Formula & Case & Functional & Remark & Result \\
\hline
a-InGaZnO (In:Ga:Zn = 1:2:1) & O atom (bonded to 1 In, 1 Ga and 2 Zn; 3.32 Å from the defect) at interstitial H (charge +1; as a hydroxyl; nearest metals Ga at 2.5 Å, Ga at 2.5 Å, Zn at 2.9 Å, In at 3.0 Å and In at 3.9 Å) & HSE06 on r2SCAN geometries & such values missed their lab check; a learned potential made the glass & electric quadrupole coupling constant C_Q of the O-17 nucleus 1.55 MHz \\
amorphous In-Ga oxide (In:Ga = 2:1) & O atom (bonded to 1 In and 2 Ga; 2.75 Å from the defect) at an O vacancy holding one H (charge +1; as H on metal; the missing O was bonded to 1 In and 2 Ga; nearest metals Ga at 1.8 Å, Ga at 2.0 Å, In at 2.6 Å, In at 3.3 Å and In at 3.3 Å) & LAK on r2SCAN geometries & such values missed their lab check; a learned potential made the glass & electric quadrupole coupling constant C_Q of the O-17 nucleus 5.07 MHz \\
amorphous Ga-Zn oxide (Ga:Zn = 2:1) & O atom (bonded to 3 Ga; 2.75 Å from the defect) at an O vacancy holding one H (charge -1; as H on metal; the missing O was bonded to 3 Ga; nearest metals Ga at 1.7 Å, Ga at 1.8 Å, Ga at 2.2 Å, Zn at 2.9 Å and Ga at 3.1 Å) & HSE06 on r2SCAN geometries & such values missed their lab check; a learned potential made the glass; metals trap two of the electrons & electric quadrupole coupling constant C_Q of the O-17 nucleus 6.03 MHz \\
amorphous In-Ga oxide (In:Ga = 3:1) & O atom (bonded to 3 In and 1 Ga; 2.88 Å from the defect) at interstitial H (charge +1; as a hydroxyl; nearest metals Ga at 2.4 Å, In at 2.6 Å, In at 2.7 Å, In at 2.8 Å and In at 3.1 Å) & r²SCAN & such values missed their lab check; a learned potential made the glass; the sign means little, as η is near 1 & electric quadrupole coupling constant C_Q of the O-17 nucleus -2.52 MHz; η (EFG) 0.90 \\
amorphous oxide of In and Zn in the atomic ratio 2:1 & O atom (bonded to 3 In and 1 Zn; 3.06 Å from the defect) at interstitial H (charge -1; as a hydroxyl; nearest metals Zn at 2.2 Å, In at 2.3 Å, In at 2.4 Å, In at 2.6 Å and Zn at 2.7 Å) & r²SCAN & such values missed their lab check; a learned potential made the glass; it may ionize in a larger cell; metals trap two of the electrons, and in HSE06 such forms are almost never as stable as charge +1; includes a lasting rearrangement of the glass; the sign means little, as η is near 1 & electric quadrupole coupling constant C_Q of the O-17 nucleus 1.84 MHz; η (EFG) 0.96 \\
a-InGaZnO (In:Ga:Zn = 2:3:1) & O atom (neighbours Ga at 1.87 Å (which has 6 O), In at 2.08 Å (6 O), In at 2.12 Å (5 O); 3.84 Å from the defect) at an O vacancy (charge +2; the missing O was bonded to 2 In and 2 Zn; nearest metals In at 1.8 Å, Zn at 2.0 Å, Zn at 2.3 Å, In at 3.0 Å and Ga at 3.3 Å) & HSE06 on r2SCAN geometries & such values missed their lab check; a learned potential made the glass & electric quadrupole coupling constant C_Q of the O-17 nucleus 4.85 MHz; η (EFG) 0.77 \\
amorphous oxide of Ga and Zn in the atomic ratio 1:1 & O atom (bonded to 2 Ga and 1 Zn; 3.72 Å from the defect) at an O vacancy (charge +2; the missing O was bonded to 1 Ga and 2 Zn; nearest metals Zn at 2.5 Å, Zn at 2.5 Å, Ga at 2.8 Å, Ga at 3.1 Å and Ga at 3.4 Å) & LAK on r2SCAN geometries & such values missed their lab check; a learned potential made the glass; includes a lasting rearrangement of the glass & electric quadrupole coupling constant C_Q of the O-17 nucleus 5.09 MHz \\
a-InGaZnO (In:Ga:Zn = 1:4:1) & O atom (bonded to 3 Ga; 2.82 Å from the defect) at an O vacancy with one H 2.6 Å away (charge -1; as H on metal; the missing O was bonded to 1 In and 2 Ga; the metals nearest to the vacant site are Ga at 1.4 Å, In at 1.9 Å, Ga at 2.1 Å, Zn at 3.1 Å and Ga at 3.4 Å) & HSE06 on r2SCAN geometries & such values missed their lab check; a learned potential made the glass; metals trap two of the electrons, and in HSE06 such forms are almost never as stable as charge +1 & electric quadrupole coupling constant C_Q of the O-17 nucleus 4.91 MHz \\
amorphous oxide of In and Zn in the atomic ratio 1:5 & O atom (bonded to 1 In and 3 Zn at 1.94 to 2.06 Å), melt-quench model no. 4, without defects & r2SCAN with semicore states & such values missed their lab check; a learned potential made the glass & electric quadrupole coupling constant C_Q of the O-17 nucleus 1.48 MHz \\
amorphous oxide of In and Ga in the atomic ratio 1:2 & O atom (bonded to 2 In and 1 Ga; 3.38 Å from the defect) at an O vacancy holding two H (charge +2; as one H on metal and a hydroxyl; the missing O was bonded to 2 In and 1 Ga; nearest metals Ga at 1.9 Å, In at 2.3 Å, In at 2.4 Å, In at 3.4 Å and Ga at 3.5 Å) & r²SCAN & such values missed their lab check; a learned potential made the glass; includes a lasting rearrangement of the glass & electric quadrupole coupling constant C_Q of the O-17 nucleus 6.45 MHz; η (EFG) 0.12 \\
amorphous oxide of Ga and Zn in the atomic ratio 5:1 & O atom (bonded to 2 Ga and 1 Zn; 3.36 Å from the defect) at an O vacancy holding two H (charge +2; as one H on metal and a hydroxyl; the missing O was bonded to 2 Ga and 1 Zn; nearest metals Ga at 1.8 Å, Ga at 2.1 Å, Zn at 2.5 Å, Ga at 2.9 Å and Ga at 3.1 Å) & LAK on r2SCAN geometries & such values missed their lab check; a learned potential made the glass & electric quadrupole coupling constant C_Q of the O-17 nucleus 5.48 MHz \\
amorphous oxide of Ga and Zn in the atomic ratio 1:5 & O atom (bonded to 4 Zn; 3.66 Å from the defect) at an O vacancy (charge +2; the missing O was bonded to 1 Ga and 2 Zn; nearest metals Zn at 2.0 Å, Zn at 2.7 Å, Ga at 2.7 Å, Zn at 2.8 Å and Zn at 3.0 Å) & HSE06 on r2SCAN geometries & such values missed their lab check; a learned potential made the glass; includes a lasting rearrangement of the glass & electric quadrupole coupling constant C_Q of the O-17 nucleus -1.53 MHz \\
amorphous form of Ga$_{2}$O$_{3}$ & O atom (bonded to 3 Ga at 1.84 to 2.17 Å), melt-quench model no. 8, without defects & LAK on r2SCAN geometries & such values missed their lab check; a learned potential made the glass & electric quadrupole coupling constant C_Q of the O-17 nucleus 4.83 MHz \\
amorphous oxide of In and Zn in the atomic ratio 1:2 & O atom (bonded to 3 In and 1 Zn at 1.97 to 2.63 Å), melt-quench model no. 3, without defects & r2SCAN with semicore states & such values missed their lab check; a learned potential made the glass & electric quadrupole coupling constant C_Q of the O-17 nucleus -2.23 MHz \\
amorphous form of InGaZnO$_{4}$ & O atom (bonded to 1 In and 2 Ga; 3.99 Å from the defect) at interstitial H (charge -1; as a hydroxyl; nearest metals Ga at 2.6 Å, Ga at 2.7 Å, In at 2.9 Å, Ga at 3.0 Å and Ga at 3.4 Å) & r²SCAN & such values missed their lab check; a learned potential made the glass; metals trap two of the electrons, and in HSE06 such forms are almost never as stable as charge +1; includes a lasting rearrangement of the glass & electric quadrupole coupling constant C_Q of the O-17 nucleus 5.00 MHz; η (EFG) 0.20 \\
a-InGaZnO (In:Ga:Zn = 3:2:1) & O atom (bonded to 2 In and 1 Ga; 2.57 Å from the defect) at interstitial H (charge -1; as H on metal; nearest metals Zn at 1.7 Å, In at 2.0 Å, Ga at 3.0 Å, In at 3.3 Å and Zn at 3.4 Å) & HSE06 on r2SCAN geometries & such values missed their lab check; a learned potential made the glass; usually not the lowest form at this charge; includes a lasting rearrangement of the glass & electric quadrupole coupling constant C_Q of the O-17 nucleus 5.66 MHz \\
a-InGaZnO (In:Ga:Zn = 1:1:4) & O atom (bonded to 1 Ga and 2 Zn; 3.68 Å from the defect) at an O vacancy with one H 2.9 Å away (charge -1; as H on metal; the missing O was bonded to 4 Zn; the metals nearest to the vacant site are Zn at 1.1 Å, Zn at 1.6 Å, Zn at 2.2 Å, Zn at 3.2 Å and Zn at 3.3 Å) & LAK on r2SCAN geometries & such values missed their lab check; a learned potential made the glass; metals trap two of the electrons, and in HSE06 such forms are almost never as stable as charge +1; includes a lasting rearrangement of the glass & electric quadrupole coupling constant C_Q of the O-17 nucleus 4.96 MHz \\
amorphous oxide of In and Ga in the atomic ratio 1:1 & O atom (bonded to 1 In and 2 Ga; 3.22 Å from the defect) at interstitial H (charge +1; as a hydroxyl; nearest metals Ga at 2.4 Å, Ga at 2.5 Å, Ga at 2.5 Å, Ga at 2.6 Å and In at 3.2 Å) & r²SCAN & such values missed their lab check; a learned potential made the glass & electric quadrupole coupling constant C_Q of the O-17 nucleus 3.47 MHz; η (EFG) 0.51 \\
amorphous Ga-Zn oxide (Ga:Zn = 1:2) & O atom (bonded to 1 Ga and 3 Zn; 3.80 Å from the defect) at interstitial H (charge -1; as a hydroxyl; nearest metals Zn at 2.3 Å, Zn at 2.4 Å, Zn at 2.4 Å, Zn at 2.7 Å and Ga at 2.9 Å) & r²SCAN & such values missed their lab check; a learned potential made the glass; it may ionize in a larger cell; metals trap two of the electrons, and in HSE06 such forms are almost never as stable as charge +1; includes a lasting rearrangement of the glass & electric quadrupole coupling constant C_Q of the O-17 nucleus 5.48 MHz; η (EFG) 0.64 \\
amorphous oxide of In and Ga in the atomic ratio 1:5 & O atom (bonded to 3 Ga; 2.77 Å from the defect) at an O vacancy holding one H (charge -1; as H on metal; the missing O was bonded to 1 In and 2 Ga; nearest metals Ga at 1.7 Å, In at 1.9 Å, Ga at 2.1 Å, Ga at 3.1 Å and Ga at 3.6 Å) & r²SCAN & such values missed their lab check; a learned potential made the glass; metals trap two of the electrons, and in HSE06 such forms are almost never as stable as charge +1 & electric quadrupole coupling constant C_Q of the O-17 nucleus 6.07 MHz; η (EFG) 0.17 \\
amorphous In-Ga-Zn oxide (In:Ga:Zn = 1:1:2) & O atom (bonded to 2 In and 2 Zn at 1.98 to 2.18 Å), defect-free, quenched sample 8 & r2SCAN with semicore states & such values missed their lab check; a learned potential made the glass & electric quadrupole coupling constant C_Q of the O-17 nucleus -2.46 MHz \\
amorphous oxide of In and Zn in the atomic ratio 5:1 & O atom (bonded to 3 In; 2.16 Å from the defect) at interstitial H (charge -1; as a hydroxyl; nearest metals In at 2.4 Å, Zn at 2.5 Å, In at 2.7 Å, In at 2.9 Å and In at 2.9 Å) & LAK on r2SCAN geometries & such values missed their lab check; a learned potential made the glass; it may ionize in a larger cell; metals trap two of the electrons, and in HSE06 such forms are almost never as stable as charge +1 & electric quadrupole coupling constant C_Q of the O-17 nucleus 4.07 MHz \\
a-InGaZnO (In:Ga:Zn = 10:1:1) & O atom (bonded to 3 In; 2.02 Å from the defect) at an O vacancy (charge +2; the missing O was bonded to 2 In and 1 Zn; nearest metals In at 2.4 Å, Zn at 2.5 Å, In at 2.6 Å, In at 3.3 Å and In at 3.6 Å) & r²SCAN & such values missed their lab check; a learned potential made the glass; the structure isn't a minimum in HSE06; includes a lasting rearrangement of the glass & electric quadrupole coupling constant C_Q of the O-17 nucleus -3.42 MHz; η (EFG) 0.68 \\
a-InGaZnO (In:Ga:Zn = 1:3:6) & O atom (bonded to 1 In and 3 Zn at 1.96 to 2.11 Å), melt-quench model no. 7, without defects & LAK on r2SCAN geometries & such values missed their lab check; a learned potential made the glass & electric quadrupole coupling constant C_Q of the O-17 nucleus 1.12 MHz \\